According to r2SCAN+rVV10, PtV2S6 (C2/m) has a formation energy of -0.81 eV/atom.

At the r2SCAN+U level, a disordered solid solution of LaTi0.5Y0.5O3 (Pnma) shows a formation energy of -3.68 eV/atom.

According to r2SCAN+rVV10, a disordered solid solution of CuGa(Te0.25Se0.75)2 (I-42d) has a formation energy of -0.49 eV/atom.

At the DFT-r2SCAN level, a random alloy of BaZr0.25Nb0.75O3 (Pm-3m) shows a formation energy of -3.23 eV/atom.

According to DFT-r2SCAN, Zn3Se2S (Cc) has a formation energy of -0.89 eV/atom.

At the r2SCAN+rVV10 level, BaSe2F10 (C2/c) shows a formation energy of -2.43 eV/atom.

At the DFT-r2SCAN level, Li7TaO6 (R3) shows a formation energy of -2.38 eV/atom.

At the DFT-r2SCAN level, Ba3In2F12 (P4/mbm) shows a formation energy of -3.60 eV/atom.